Formula; Case; Method; Remark; ¹⁷O quadrupolar coupling constant CQ [MHz]; Site spin magnetisation (Voronoi-cell integration) [electrons]
α-alumina; Co at an interstitial site, charge 0, spin 1/2, about C1 symmetry, nucleus: O with 4 Al at 1.89 to 2.00 Å, 2.37 Å from the atom with the most spin; r²SCAN on HSE06 geometries; this charge is never the stable one; 1.56; 0.025